First-principles data

At the DFT (r2SCAN) level, Sc₂CuZn₅ (Cmcm) shows a theoretical band gap E_g of 0.00 eV.